* three-step thermal ALD cycle (Ni(CH2CHCH2)Cp / AlI3 / H2) depositing NiAl on Al-terminated NiAl(100), doses: 10 Pa for 2 s then 100 Pa for 10 s then 100 Pa for 10 s, with 5 s purges: a mean-field microkinetic model on rev-vdW-DF2 (worse than guessing on published processes) (remark: this model missed its lab check; growth from the precursor alone may be false; the precursor already loosens a ligand as it lands; the model has no sink for the precursor's carbon, so any that stays limits growth; no growth of NiAl, with solid C favoured; that may be false, as this functional puts deposition too far uphill) net Al growth per cycle (100 °C) 0.00 atoms/nm², net Ni growth per cycle (100 °C) 0.00 atoms/nm², net Al growth per cycle (300 °C) 0.017 atoms/nm², net Ni growth per cycle (300 °C) 0.017 atoms/nm²
* thermal ALD of CuAl2 on Al-terminated θ-CuAl2(001) from Cu(acac)2, then AlH(CH3)2, doses: 10 Pa for 2 s then 100 Pa for 10 s, with 5 s purges, acac: acetylacetonate: a mean-field microkinetic model on r2SCAN+rVV10//rev-vdW-DF2 (worse than guessing on published processes) (remark: this model missed its lab check; the precursor already loosens a ligand as it lands; the model has no sink for the precursor's carbon, so any that stays limits growth; saturation is unsure, as dense layers rebuild the surface; the cycles deposit an excess of the co-reactant's metal, with solid Al2O3 favoured; the co-reactant alone keeps depositing its own metal) net Al growth per cycle (200 °C) 1500 atoms/nm², net Cu growth per cycle (200 °C) 0.00 atoms/nm², net Al growth per cycle (400 °C) 280000 atoms/nm², net Cu growth per cycle (400 °C) 0.00 atoms/nm²
* thermal ALD of Ni2Al3 on Al-terminated Ni2Al3(10-11) from NiCp(NO), then Al(CH3)2Cl, then H2, doses: 10 Pa for 2 s then 100 Pa for 10 s then 100 Pa for 10 s, with 5 s purges: a mean-field microkinetic model on RPBE//rev-vdW-DF2 (worse than guessing on published processes) (remark: this model missed its lab check; growth from the precursor alone may be false; the model has no sink for the precursor's carbon, so any that stays limits growth; saturation is unsure, as dense layers rebuild the surface; the cycles deposit an excess of the co-reactant's metal, with solid C favoured; the co-reactant alone keeps depositing its own metal) net Al growth per cycle (300 °C) 5.2 atoms/nm², net Ni growth per cycle (300 °C) 0.00 atoms/nm²